First-principles data

DFT (r2SCAN) run on Si dangling bond (backed by three O) with added NH2 near the interface of SiO2 on Si0.75Ge0.25(110) strained to Si, 4.3 Å into the amorphous SiO2 from interface 2 (remark: one site in one model; shallow levels aren't counted; a lower structure may be missing) finished: charge state stable throughout the band gap of Si0.75Ge0.25 = 0.00 e
HISS run on C on Si's site near the interface of pseudomorphic Si0.75Ge0.25 on Si(001), 2.0 Å into the Si from interface 1, at a site bonded to 4 Si (remark: one site in one model; shallow levels aren't counted) finished: charge state stable throughout the band gap of Si0.75Ge0.25 = 0.00 e
hybrid DFT (HSE06) run on As on Si's site near the interface of HfO2/SiO2 on Si0.75Ge0.25(001) strained to Si, 3.1 Å into the Si0.75Ge0.25 from interface 1, the upper (001) face of Si0.75Ge0.25 against SiO2 (remark: one site in one model; shallow levels aren't counted) finished: charge state stable throughout the band gap of Si0.75Ge0.25 = 1 e